Simulation summary

With r2SCAN meta-GGA, we obtain for the (100) facet of Y₂HfRh₂ in No. 127 (t_film = 6.9 Å) a N(E) within ~0.2 eV of E_F of 1.019 states/eV per atom.
With HSE06 hybrid DFT, we obtain for a S_O center in calcium tungstate in No. 15 (1 out of 16) a calculated largest E_g near the Fermi energy of 4.030 eV and a calculated E_gap (HOMO-LUMO) of 4.030 eV.
Calculations on an In_Zn center in Sr₂ZnSb₂ in No. 36 (1 out of 6) with GGA-PBEsol yield a calculated largest E_g near the Fermi energy of 0.256 eV and a calculated E_gap (HOMO-LUMO) of 0.000 eV.
With GGA-PBEsol, we obtain for a Bᵢ⁰ center in RhIn₂ in No. 140 (Rh-rich case, periodic cell with 24 atoms) a formation energy of 1.93 eV.